hafnium indium nitride Hf8In4N5 [P-6m2, hexagonal] / DFT (r2SCAN) / bulk modulus K 158 GPa
CdInLiS4Zn [P2/m, monoclinic] / HSE06+D3 / theoretical bandgap 2.57 eV
Mg2SSe [Pmmn, orthorhombic] / SCAN / net spin moment 0.00 μ_B/atom
As3Se6Y7 [C2/m, monoclinic], Cl_Se center / the study of a defect (r²SCAN+rVV10, against HSE06's band edges) / formation energy of the defect with the Fermi level at mid-gap, under growth conditions that favour it -0.75 eV